DFT results

Q: What does GFN1-xTB (tight binding) give for BC8 Si (uniaxially strained by +1.2% along [111])?
A: The E_strained − E_unstrained is 0.893 meV atom⁻¹ and the uniaxial tensile stress (negative in compression) is 1.201 GPa.

Task: estimate the r²SCAN result for CsInS2 (C2/c).
Answer: direction-averaged optical dielectric constant 3.587 and direction-averaged n(0) 1.894

Task: estimate the r²SCAN result for Hg7Se6Te (R3m) (on the lattice of Cd7Se6Te) (remark: without LO-TO splitting).
Answer: highest Γ-point phonon frequency 180 cm-1

Q: What does SCAN+rVV10 give for TaSnSe2 (P-6m2)?
A: The volume per atom is 23.2 Å3/atom.